Simulation summary

r²SCAN run on VSe5, substitutional Mo on the vanadium site in a sheet, 1 in 6 finished: spin polarisation in the vicinity of the Fermi level = 24.69 %, net spin magnetization integrated over the cell = 5.859 μ_B, maximum spin magnetic moment on a single atom = 1.312 μ_B
HSE run on In3AlAs4 (#166), neutral Al on the In site (site 1 of 2), 32-atom cell, from the pure elements (remark: doubtful: it includes the strain energy of another functional's geometry) finished: ΔEf = -0.16 eV
r²SCAN+D3(BJ)-ATM run on ZrSeTe, substitutional I on the Se site in a sheet, 1 in 12 (remark: doubtful) finished: vacuum work function = 4.75 eV
PET-OMat-S (machine-learned potential) run on LaIrZn (11-20) (#187), 10.8 Å film finished: surface energy γ = 0.95 J/m²
OFR2 run on MnCoFe2Pt4Pd2Ni2 (#6) (remark: doubtful: it includes the strain energy of another functional's geometry) finished: heat of formation = -0.09 eV per atom
r²SCAN run on In3Ga2As3Sb2 (Imm2), (100) surface, 6.5 Å film finished: mean nearest-neighbor separation = 2.596 angstrom, height difference between the highest and lowest nuclei in the film = 5.196 angstrom, min. internuclear distance = 2.447 angstrom
TASK run on Bi4Sb2Se4Te5 (Cm) finished: theoretical minimum direct band gap = 0.937 eV
MVS run on YPt4Ge, thin (001)-oriented layer, about 14 Å thick (on the ordered crystal's own axes), with La for the outermost Y finished: vacuum work function = 3.09 eV
MS1 run on Sc4Pd2AuGa (10-10) (#166), 4.0 Å film finished: theoretical band gap = 0.00 eV
GGA-PBEsol run on Hf2NiP (#2) finished: density of states within about 0.4 eV of the Fermi energy = 0.647 states/eV per atom
SevenNet-0 (machine-learned potential) run on europium hydride bromide (EuHBr) (#129) finished: V/N = 21.2 Å³ per atom
HSE run on LaZn5Ga2 (#71) (remark: doubtful: it includes the strain energy of another functional's geometry) finished: heat of formation = -0.33 eV per atom